Within revPBE, a (10$\bar{1}$0)-cut slab of ruthenium (thickness ≈ 7 Å, Pt substituted for the outermost Ru) (remark: doubtful) is found to have a density of states within about 0.2 eV of the Fermi level of 1.195 states/eV per atom.
a (11$\bar{2}$0)-oriented dibarium nitride surface (R$\bar{3}$m, rhombohedral) (t$_{film}$ = 9.8 Å) was studied in DFT (PBE), where its density of states within about 0.2 eV of the Fermi level equals 0.442 states/eV per atom.
Within DFT (PBEsol), PdNi (C2/m) is found to have a density of states within about 0.2 eV of the Fermi level of 1.520 states/eV per atom, a mean Fermi velocity of 2.395 10⁵ m/s, a spin polarisation near the Fermi level of -76.65 % and a largest spin moment on one atom of 0.815 μB.
a (1 0 0)-oriented tin antimonide surface (I$\bar{4}$m2, tetragonal) (t$_{film}$ = 12.1 Å) was studied in optB88-vdW, where its density of states within about 0.2 eV of the Fermi level equals 0.463 states/eV per atom.